Simulation summary

* an O vacancy with added 2 H near the interface of SiO2 on the polar faces of 4H-SiC, 3.1 Å into the amorphous SiO2 from interface 1, the Si face, (0001), of 4H-SiC against SiO2: r²SCAN (remark: one site in one model; its depth differs with its charge; not checked against measurements) binding energy (positive if bound) relative to 2 separate atoms of interstitial H 4.1 Å into the amorphous SiO2 (Fermi level at mid-gap of 4H-SiC) 3.94 eV, binding energy (positive if bound) relative to 2 separate atoms of interstitial H 4.1 Å into the amorphous SiO2 (Fermi level at the CBM of 4H-SiC) 3.69 eV